First-principles data

GGA-PBEsol run on Al3CuNi (P3m1) (remark: doubtful: it includes the strain energy of another functional's geometry) finished: formation energy = -0.43 eV/atom
GGA-PBE run on CrMn2CSi (I4/mcm) finished: formation energy = -0.21 eV/atom
r2SCAN+D3(BJ) run on ReW3S4Te4 (Pm) finished: formation energy = -0.36 eV/atom
GGA-PBEsol run on Sc3BTl (Pm-3m) finished: formation energy = -0.40 eV/atom
DFT-LDA run on WMoO6 (P4/mmm) finished: formation energy = -2.37 eV/atom
vdW-DF-C09 run on Mg3Pb5O8 (Imm2) (remark: doubtful: it relaxed to a cell whose proportions differ from the given one's by over 8%) finished: formation energy = -1.64 eV/atom
GGA-PBE run on Sc2CoNiO6 (P4mm) (remark: doubtful: it includes the strain energy of another functional's geometry) finished: formation energy = -2.00 eV/atom
GGA-PBE run on Ir3Ru2PtSi3 (Amm2) (remark: doubtful: it includes the strain energy of another functional's geometry) finished: formation energy = -0.29 eV/atom
r²SCAN run on GeSiO4 (P21) (remark: doubtful: it includes the strain energy of another functional's geometry) finished: formation energy = -2.38 eV/atom
PET-OMat-S (machine-learned potential) run on Zn4S2TeSe (P-4m2) finished: formation energy = -0.67 eV/atom
GGA-PBE run on SnTaS4, two-dimensional structure finished: formation energy = -0.68 eV/atom
PBE+D3(BJ) run on AlGa2As3 (P3m1) finished: formation energy = -0.34 eV/atom
PW91 run on Ta2VN3 (P-6) finished: formation energy = -1.11 eV/atom
GGA-PBEsol run on Co2PtNi (Pmmm) finished: formation energy = -0.03 eV/atom
DFT-LDA run on SnSi9 (I-4) (remark: doubtful: it includes the strain energy of another functional's geometry) finished: formation energy = 0.04 eV/atom
optB86b-vdW run on NiTiSi (P-62m) (remark: doubtful: it includes the strain energy of another functional's geometry) finished: formation energy = -0.69 eV/atom
PET-MAD-S 1.6 (machine-learned potential) run on GeSi5N8 (I-4) finished: formation energy = -1.03 eV/atom
rev-vdW-DF2 run on AlB2N2P (P3m1) finished: formation energy = -0.72 eV/atom
MS2 run on AlGaIn2O6 (Cm) (remark: doubtful: it includes the strain energy of another functional's geometry) finished: formation energy = -1.94 eV/atom
PET-OMat-S (machine-learned potential) run on PbSiGe2 (P-4m2) finished: formation energy = 0.22 eV/atom
DFT-LDA run on BaMnAsBi (I4/mmm) (remark: doubtful: it includes the strain energy of another functional's geometry) finished: formation energy = -0.53 eV/atom
DFT-LDA run on La2O3 (Pbcn) (remark: doubtful: it includes the strain energy of another functional's geometry) finished: formation energy = -3.70 eV/atom [experimental value: La2O3 (P-3m1): formation enthalpy -1797 kJ/mol, or -3.7249 eV/atom]
PBEsol+D3(BJ) run on Heusler SnAg2Li (remark: doubtful: it includes the strain energy of another functional's geometry) finished: formation energy = -0.25 eV/atom
GGA-PBE run on WCuSe4 (P-1) finished: formation energy = -0.09 eV/atom
optB88-vdW run on Ge3Br2I4 (P-3m1) finished: formation energy = -0.78 eV/atom
SevenNet-0 (machine-learned potential) run on C3Si7 (Imm2) finished: formation energy = 0.16 eV/atom
r²SCAN run on NbLaC2 (R-3m) (remark: doubtful: it includes the strain energy of another functional's geometry) finished: formation energy = -0.28 eV/atom
r²SCAN run on Ru3PtPdSi5 (P4mm) finished: formation energy = -0.43 eV/atom
MACE-MPA-0 (machine-learned potential) run on L10 ZnNi finished: formation energy = -0.25 eV/atom
r²SCAN run on RuTaO4 (Cmmm) (remark: doubtful: it includes the strain energy of another functional's geometry) finished: formation energy = -2.16 eV/atom
DFT-LDA run on TiZrN2 (R-3m) (remark: doubtful: it includes the strain energy of another functional's geometry) finished: formation energy = -2.10 eV/atom
GGA-PBEsol run on PbZnSe2 (R-3m) finished: formation energy = -0.44 eV/atom